Simulation summary

With r²SCAN+rVV10, we obtain for the etch step F2(g) → F (on 1 O) + F (on 1 Ti) (F2 breaking its F-F bond) on clean anatase TiO₂(101) surface (1.16 nm² cell) (remark: charges from the smooth valence density) a Bader charge of the reacting Ti atom at the transition state of 2.29 e and a Bader charge of the reacting O atom at the transition state of -1.00 e. Calculations on the etch step CF4(g) → CF3 (near the surface, with no covalent bond to it) + F (on 1 Ti) (CF4 breaking its C-F bond) on clean TiC(100) surface (1.21 nm² cell) with r²SCAN+rVV10 yield a Bader charge of the reacting Ti atom at the transition state of 1.91 e, a Bader charge of the reacting C atom at the transition state of 2.19 e and a Bader charge of the reacting F atom at the transition state of -0.66 e.